crystal, system, theory, remark, adiabatic electron affinity [eV], anion vertical detachment energy [eV]
gaseous SiCl3Br, name: bromotrichlorosilane, ωB97M-V//ωB97X-D3(BJ), not checked against measurements, 0.88, 2.83